Simulation summary

compound & case & method & remark & result \\
\hline
dried amorphous SiO2, with strained, exposed Si and 1.4 free OH per nm² & C atom (bonded to 3 H and N; one of 2 alike) of intact adsorbed SiMe3(NMe2), coverage 0.69 per nm² & r²SCAN ΔSCF on r²SCAN+rVV10 geometries & its lab check passed, but had no case like this; one small patch, and a learned potential made the glass; the surface is metastable, as it has a lower form & C 1s XPS binding energy referred to the vacuum level of the surface before adsorption and calibrated to a single measured peak 291.93 eV \\
amorphous indium gallium zinc oxide with an atomic ratio of In:Ga:Zn = 1:2:1 & O atom (bonded to 1 In, 2 Ga and 1 Zn at 1.83 to 2.30 Å), defect-free, quenched sample 1 & HSE06 on r²SCAN geometries & such values missed their lab check; a learned potential made the glass & ¹⁷O quadrupole coupling constant (C_Q) 2.39 MHz \\
non-crystalline HfO$_2$ with 6.7 surface OH groups per square nanometer & reaction O-H* + Hf(MeCp)2Me(OMe) → O-Hf(MeCp)2(OMe)* + CH4 (Hf(MeCp)2Me(OMe) = methoxo(methyl)bis(methylcyclopentadienyl)hafnium) at a full inhibitor layer of acetylacetone (enol) (bound by Hacac + OH* → C5H7O2* + H2O; 3.3 per nm²), 1.19 nm² cell, gas at 10 Pa & transition-state theory on r²SCAN+rVV10 & not checked against measurements; a higher saddle may lie on the way; a spectator ligand has slipped on or left its metal; a surface atom is drawn up, over an unknown barrier; an unconfirmed saddle; one patch of a glass that a learned potential made; the separated products may be too high; with estimated vibrations & log10 of the site-normalised net rate (s⁻¹) at 150 °C, parallel reactions not considered -29.8; log10 of the site-normalised net rate (s⁻¹) at 250 °C, parallel reactions not considered -25.0; log10 of the site-normalised net rate (s⁻¹) at 350 °C, parallel reactions not considered -21.8 \\
bare Ru(0001) & reaction Ru(dmbd)(CO)3 → Ru(dmbd)(CO)2* + CO* (Ru(dmbd)(CO)3 = tricarbonyl(2,3-dimethylbutadiene)ruthenium) at a full inhibitor layer of ethanol (bound by EtOH → C2H5O* + ½ H2; 5.7 per nm²), less one molecule per cell,, 1.57 nm² cell & r²SCAN+rVV10 & not checked against measurements; the inhibitors move aside, over an unknown barrier; the top may be a constrained point on the way into the layer & E$_{TS}$ relative to the separated reactants 0.73 eV \\